Simulation summary

[PBEsol ΔSCF on r²SCAN+rVV10 geometries] β-Si3N4 (0001) with surface densities of 6.0 nm⁻² for NH2 and 6.0 nm⁻² for NH, N atom (in C5H15N2Si; bonded to 2 C and Si; one of 2 alike) of the adsorbed product of the step N-H* + SiMe2(NMe2)2 → N-SiMe(NMe2)2* + CH4, coverage = 0.67/nm2 (remark: its lab check passed, but had no case like this; the product may have lower forms): N 1s BE (vs. E_vac of the adsorbate-free surface, one-point calibration to experiment) = 402.62 eV, nitrogen 1s core-electron binding energy shift (ΔCEBE) from the same level in the substrate = 2.07 eV
[DLPNO-CCSD(T)/CBS//B3LYP-D4 plus ωB97M-V/SMD solvation with no outer waters] reaction [Ag(H2O)5]⁺ + Cl⁻ ⇌ [AgCl(H2O)2] + 3 H2O in aqueous solution (remark: the same calculation in ωB97M-V/SMD missed its lab check; the method's mean absolute error on like measurements is 9.5 log units; a structure keeps a stray imaginary mode): base-10 logarithm of the binding constant K at 25 °C = 15.8
[LAK on r²SCAN geometries] amorphous In-Ga-Zn oxide (In:Ga:Zn = 2:2:1), O atom (bonded to 1 In, 1 Ga and 2 Zn at 1.91 to 2.14 Å), defect-free, quenched sample 1 (remark: such values missed their lab check; a learned potential made the glass): ¹⁷O quadrupolar coupling constant C_Q = 1.75 MHz
[HSE06 on r²SCAN geometries] a-In-Zn-O (cation ratio In:Zn = 1:5), Zn atom (bonded to 4 O; 3.13 Å from the defect) at interstitial H (charge -1; as H on metal; nearest metals Zn at 1.7 Å, Zn at 1.9 Å, Zn at 2.3 Å, Zn at 2.6 Å and Zn at 3.1 Å) (remark: such values missed their lab check; a learned potential made the glass; usually not the lowest form at this charge): zinc-67 quadrupolar coupling C_Q = 27.8 MHz
[ωB97M-V//r²SCAN+rVV10 with a CCSD(T) cluster correction] OH-covered SiO2 (101) surface (α-cristobalite model) with 4.9 (Si-O)3Si-OH groups per nm², etch step (*CH2)2(*O)SiF + HCl(g) → (*CH2)(*O)SiClF + *CH3 (HCl breaking the Si-C back bond; CH2 in place of two of the site's O neighbours), periodic surface cell, 1.63 nm² in area (remark: not checked against measurements): E_ads of the reactant prior to reaction (more negative = stronger binding) = -0.45 eV, reaction energy relative to the separated reactants = 0.02 eV
[r2SCAN meta-GGA] a stack of Al-doped HfO2/SiO2 on Si(001), interface 4, the lower (001) face of Si against SiO2 (remark: one small model of the interface; the same calculation in HSE06 missed its lab check): valence band offset, E_VBM(Si) − E_VBM(a-SiO2) = 3.19 eV, conduction band offset, EC(a-SiO2) − EC(Si) = 2.42 eV
[PW6B95-D3(BJ)//ωB97X-D3(BJ)] ligand redistribution Rh(CH2CHCH2)3(g) + Al(CH3)3(g) → Rh(CH2CHCH2)2(CH3)(g) + Al(CH2CHCH2)(CH3)2(g) (remark: not checked against measurements; the saddle lies below the separated products; part of the path wasn't followed, so the barrier may be higher; a lower saddle may exist): activation enthalpy at 298 K relative to the separated reactants on the singlet surface = 46.0 kJ mol⁻¹
[DFT (PBEsol)] wz-Al0.75Sc0.25N:Zn,Ti with 8.33% Zn and 8.33% Ti as percentages of all cation sites, zero pressure, one Al28Sc12Ti4Zn4N48 SQS (remark: the same calculation in r2SCAN+rVV10 missed its lab check): optical dielectric constant normal to the c-axis = 5.79, optical dielectric constant along the c-axis = 6.24
[ωB97X-D3(BJ)] gaseous Sb2, name: diantimony: vibrational zero-point energy = 0.021 eV, vibrational wavenumber in the harmonic approximation = 335 cm^-1
[DD-RSH-CAM] orthorhombic GeSe, As dopant on a Ge site (remark: this method missed its lab check): (+1/-1) thermodynamic transition level above the valence band edge = 0.93 eV, (+1/-1) thermodynamic transition level below the conduction band edge = 0.37 eV
[r²SCAN + T-matrix and Boltzmann transport] α-Al2O3 in R-3c, As interstitial defect, q = +3, defect density 1×10²⁰ cm⁻³, without phonon-carrier scattering, orientational average (remark: this method missed its lab check on dopants that give free carriers; the defect's scattering is probably a little low): κL reduction at 300 K = 35 %, excess thermal resistivity at 300 K = 14 m K/kW
[B2GP-PLYP-D3(BJ)//ωB97X-D3(BJ)] gaseous RuCp(CO)⁻, triplet, anion of: carbonyl(cyclopentadienyl)ruthenium (remark: the singlet is spin-contaminated, so the true gap is probably about twice this): singlet–triplet electronic energy gap (ES − ET) = 0.14 eV
[HSE06 on r²SCAN geometries] a-Ga-Zn-O (cation ratio Ga:Zn = 1:1), Ga atom (neighbours O at 1.88, 1.88 and 1.89 Å; nearest metal Zn at 2.94 Å; 1.81 Å from the defect) with the most spin in its sphere at an O vacancy (charge +1; the missing O was bonded to 2 Ga and 1 Zn; nearest metals Ga at 1.8 Å, Zn at 2.5 Å, Ga at 2.7 Å, Zn at 3.6 Å and Ga at 3.7 Å) (remark: not checked against measurements; a learned potential made the glass; this method's Ga and In couplings were 30 to 70% too small in two measured radicals; the isotropic part lacks core polarization; this form is never the stable one in HSE06): isotropic ⁶⁹Ga hyperfine interaction A_iso = 3555 MHz, ⁶⁹Ga principal hyperfine coupling (smallest in magnitude) = 3472 MHz, intermediate-magnitude principal component of the gallium-69 hyperfine interaction = 3473 MHz, ⁶⁹Ga hyperfine principal value (largest in magnitude) = 3720 MHz
[ωB97M-V//ωB97X-D3(BJ)] the gas-phase dissociative electron attachment e⁻ + PH(OH) → PH + OH⁻ (remark: not checked against measurements): thermochemical threshold at 0 K = 2.16 eV
[DFT-LDA] polar Pca2₁ Hf0.5Zr0.5O2 containing Sc on 6.25% of cation sites together with compensating O-site vacancies on 1.56% of O sites, (111)-oriented film at +2% biaxial strain, single Hf15Zr15Sc2O63 special quasirandom structure (remark: not checked against measurements): a = 5.226 Å, cell length b = 5.033 Å, cell length c = 5.062 Å
[detailed balance with unit sticking on optB88-vdW//rev-vdW-DF2] SiHBr3 adsorbed on the (110) facet of tetragonal-phase MoSi2 terminated by molybdenum and silicon (remark: the same calculation in rev-vdW-DF2 missed its lab check on binding energies): log10(k_des/s⁻¹) at 200 °C = -8.2, log10(k_des/s⁻¹) at 300 °C = -3.9, log10(k_des/s⁻¹) at 400 °C = -0.9
[r²SCAN+rVV10] amorphous silicon oxycarbide with 9% C and no H (modelled as Si42C10O64), reaction Si-O + HCl → Si-Cl + H-O of one molecule with one Si-O bond, at one 1.7 Å bond picked for a low transition state, with the attacked Si bonded to 3 O and 1 C, and the leaving O to 2 Si at an angle of 125° to the bond, with the molecule beside it, before it reacts (remark: the glass is a bond-switching model): Si(attacked)–O(leaving) distance = 1.69 Å, r(Si_attacked–Cl_molecule) = 3.99 Å, separation of the migrating hydrogen from the molecule-derived chlorine = 1.29 Å, d(O_leaving–H_transferred) = 3.83 Å
[r²SCAN+rVV10] substrate-free ZrO2 film with a thickness of 5 cation layers, cut parallel to the (111) plane of the polar Pca21 crystal, polar axis along c, each face with 1 extra O in peroxide form per 46 Å² surface cell (remark: not checked against measurements; it may have no barrier to the lower form; only metastable): mean cation–O bond length for 2-coordinate O on the negatively polarized surface = 2.01 Å, average Bader charge of O bonded to 2 cations at the negative polar face = -1.24 e, mean cation–O bond length for 3-coordinate O on the negatively polarized surface = 2.14 Å, average Bader charge of O bonded to 3 cations at the negative polar face = -1.32 e, mean cation–O bond length for 4-coordinate O on the negatively polarized surface = 2.20 Å, average Bader charge of O bonded to 4 cations at the negative polar face = -1.33 e
[HSE06 hybrid DFT] tetragonal GeO2, Mn dopant on a Ge site, lowest-energy structure taken separately for each charge (remark: the supercell may bias an open shell's anisotropy; not checked against measurements): algebraically smallest eigenvalue of Pij, the elastic dipole tensor, in the 0 charge state (positive if the crystal expands) = -1.1 eV, middle principal value of the elastic dipole tensor Pij at q = 0 (positive = expands the crystal) = -0.3 eV, highest principal component of the elastic dipole tensor, P_max (charge state 0, positive for expansion of the host) = 0.1 eV
[rev-vdW-DF2] elementary step SiCl2OC(CH3)(CHC(CH3)(O))* → acac* + SiCl2* over the Ni/Si-terminated NiSi(111) slab, acac: acetylacetonate (remark: this method missed its lab check; the surface itself rearranges): ETS − EIS, with the adsorbed reactant as initial state = 1.10 eV
[r2SCAN meta-GGA] polar Pca2₁ HfO2 with cation-site Ta and anion-site N fractions of 12.5% and 6.25% respectively, fully relaxed (zero stress), one Hf28Ta4O60N4 SQS realization, single ferroelectric domain, Voigt axes 1 ∥ long lattice vector and 3 ∥ P counted from fluorite (remark: not checked against measurements): C11 = 387 GPa, C22 = 424 GPa, C33 = 425 GPa, C23 = 139 GPa, C13 = 111 GPa, C12 = 143 GPa
[harmonic transition-state theory on RPBE//rev-vdW-DF2] the reaction CH3NCH* → CH2NCH* + H* on Si-terminated NiSi2(111) (remark: the surface itself rearranges): log₁₀(k_−1/s⁻¹), reverse step, per site with θ = 1 for each reacting adsorbate, T = 300 °C = 7.2
[HSE06 on r²SCAN+rVV10 geometries] stack of two MoSSe monolayers with opposing dipoles (S-Mo-Se/Se-Mo-S) in the AbA BcB arrangement, sites labeled bottom to top, uppercase for anions, external vertical electric field D/ε0, upward taken as positive, frozen geometry (remark: not checked against measurements): out-of-plane electronic polarizability per unit area divided by ε_0 (slope of potential step vs. field) = 10.58 Å
[DFT-LDA] antipolar orthorhombic (Pbca) Hf0.5Zr0.5O2, clamped to the polar phase's (111) plane at -1% biaxial strain, in its own lowest orientation, one quasi-random Hf16Zr16O64 cell (remark: not checked against measurements): energy difference from the polar Pca2_1 film, E − E_film(Pca2_1) = -18.5 meV per formula unit